Calculated properties

With PBEsol ΔSCF on r2SCAN geometries, we obtain for an oxygen vacancy in wurtzite beryllium monoxide (space group P6_3mc, #186) (charge -2, atom: Be with 3 O at 1.60 to 1.71 Å and 3 Be at 2.11 to 2.23 Å, 2.1 Å from the defect) (remark: such values missed their lab check, which had only other elements) a core-level Be 1s binding-energy shift (relative to the perfect crystal) of -3.07 eV.